First-principles data

## cubic BAs (space group F-43m), substitutional Fe on the B site at the B-core 90° Shockley partial, Burgers vector 1/6⟨112⟩, line along ⟨110⟩, glide plane (111), core structure: glide set, with the double-period reconstruction, one defect per 13.5 Å of line
DFT-r2SCAN results
distance from Fe to its nearest atom (in the bulk, charge -1): 2.26 Å
Löwdin charge of Fe (in the bulk, charge -1): 0.81 e
Hirshfeld moment of Fe (in the bulk, charge -1): 3.03 μB